Simulation summary

Crystal & Symmetry & Case & Functional & Remark & Result \\
\hline
CsCl-type LiTl(110) slab & - & 16.9 Å slab & DFT (r2SCAN) & - & density of states within about 0.2 eV of the Fermi energy 0.324 states/eV per atom \\
HHgOF & P212121 & Br substituting for O, 1 in every 8 substituted & MACE-MPA-0+D3(BJ) (machine-learned potential) & - & energy of substitution 1.50 eV \\
CaPd6As4 & P-6m2 & Si substituting for As (9-fold site), 1 in 12 & vdW-DF3-opt2 & - & density of states within about 0.4 eV of the Fermi energy 0.536 states/eV per atom \\
HfZr3CN3 & P4mm & - & hybrid DFT (HSE06) & doubtful: it includes the strain energy of another functional's geometry & formation energy per atom -1.66 eV/atom \\
Li8Pb3 & C2/m & - & DFT (PBEsol) & - & density of states within about 0.4 eV of the Fermi energy 0.228 states/eV per atom \\
TiAl2(100) slab & Pmmn & 7.7 Å slab & DFT (PBEsol) & - & surface energy 1.60 J m-2 \\
tetragonal perovskite KNbO3 & - & Eu substituting for K, 25% Eu substitution & DFT (PBEsol) & - & cell length a 3.991 angstrom; cell parameter along the c axis 3.991 angstrom; average distance from the dopant site to its 12 nearest neighbors 2.769 angstrom; relative change in volume per atom -0.822 % \\
Sr2TaO4 & I4/mmm & neutral O vacancy (next to 2 Ta), relative to the pure elements, supercell of 35 atoms & DFT (PBEsol) & - & formation enthalpy 5.64 eV \\
SrTcO3 & Imma & neutral H interstitial defect, supercell of 30 atoms & hybrid DFT (HSE06) & - & density of states within about 0.4 eV of the Fermi energy 0.400 states/eV per atom \\
AuAsTe & P-1 & neutral As interstitial, 30-atom cell & DFT (r2SCAN) & - & density of states within about 0.4 eV of the Fermi energy 0.334 states/eV per atom \\
PbCl2 & - & slab cut parallel to the (001) plane, roughly 9 Å in thickness, outermost Cl sites occupied by F & rev-vdW-DF2 & - & theoretical min. direct gap 3.877 eV \\
Pt2Ge & P31m & - & DFT (r2SCAN) & - & cell length a 6.720 angstrom; cell parameter along the c axis 3.567 angstrom \\